Task: estimate the HSE06 hybrid DFT result for Mg₅ZnN₄ (Pmmn, orthorhombic).
Answer: energy of formation -0.57 eV/atom

Task: estimate the HSE06 hybrid DFT result for CsAlTe₂ (C2/c, monoclinic).
Answer: energy of formation -0.99 eV/atom

Task: estimate the DD-RSH-CAM result for CsAl₂SbTe₂ (P4̄m2, tetragonal).
Answer: calculated band gap by DD-RSH-CAM 2.08 eV

Task: estimate the r2SCAN+U result for Gd₁₆Ti₁₅O₄₅(BO₃) (P1, triclinic).
Answer: density 7.02 g/cm³ and energy above competing phases 22 meV/atom

Task: estimate the r2SCAN meta-GGA result for MgAu₂HfO₄ (C2/c, monoclinic).
Answer: density 10.14 g/cm³, energy above competing phases 64 meV/atom and cohesive energy 5.43 eV/atom

Q: What does r2SCAN meta-GGA give for Tl₂Ni₃CoS₆ (P3̄m1, trigonal)?
A: The net moment is 0.00 μB/atom.

Task: estimate the r2SCAN+rVV10 result for Rb₂Ba₃Si₄Te₄O₂₄ (R3̄, rhombohedral).
Answer: density 5.10 g/cm³, energy above competing phases 41 meV/atom and cohesive energy 5.10 eV/atom

Q: What does r2SCAN+rVV10 give for the (120) surface of BSI (Pca21)?
A: The surface energy is 0.19 J/m2.

Task: estimate the r2SCANh result for HgW₂Se₂S₂ (P3̄m1, trigonal).
Answer: energy of formation -0.64 eV/atom

Q: What does r2SCAN meta-GGA give for the (101̄) facet of NaAgTa₂O₆ (C2/m, monoclinic)?
A: The surface energy is 0.82 J/m2.

Task: estimate the r2SCAN meta-GGA result for RbAgZrS₃ (Cmcm, orthorhombic).
Answer: calculated least direct gap 1.10 eV

Q: What does r2SCAN meta-GGA give for the (0001) facet of C₅₁O (R3, rhombohedral) (remark: may be polar)?
A: The surface energy is 3.53 J/m2.

Q: What does r2SCAN meta-GGA give for 8H-SiC (P63mc)?
A: The hole mass in the heaviest direction is 1.49 mₑ.
In experiments on SiC (6H, P63mc), the hole mass is 1 m_e.

Q: What does HSE06 with spin-orbit coupling give for Mg₃CTe (Pm3̄m, cubic)?
A: The excess of the least direct gap over the band gap by HSE06 with spin-orbit coupling is 0.00 eV and the narrowing of HSE06's band gap by spin-orbit coupling is 0.14 eV.

Task: estimate the HSEsol result for Cs₃Be₂AsS₂ (C2/m, monoclinic).
Answer: volume 28.8 Å³/atom

Task: estimate the r2SCAN meta-GGA result for TlIn₃As₂P₂ (Cmm2, orthorhombic).
Answer: density 5.72 g/cm³, energy above competing phases 49 meV/atom and cohesive energy 2.98 eV/atom